Simulation summary

Compound  Space group  Case  Method  Remark  Result
clean Al(111)  -  ordered monolayer of the carboxylic acid C8H8O2 (R-COOH → RCOO* + ½ H2, R = benzyl), 4.15 molecules per nm², 2 per cell  BEEF-vdW on rev-vdW-DF2 geometries  this kind of calculation missed its lab check; such changes were mostly too negative; a thicker slab binds a little more weakly  work function shift relative to the uncoated surface -1.17 eV
orthorhombic HfO2  Pca21  La_Hf–Y_Hf center, charge -1, spin 1/2, about C1 symmetry, nucleus: O with 3 Hf at 2.11 to 2.24 Å and 1 La at 2.43 Å, 4.59 Å from the atom with the most spin  r²SCAN on HSE06 geometries  this charge is never the stable one; the electron may be partly the host's own  ¹⁷O quadrupolar coupling constant C_Q -1.54 MHz; local spin population from Voronoi analysis 0.022 electrons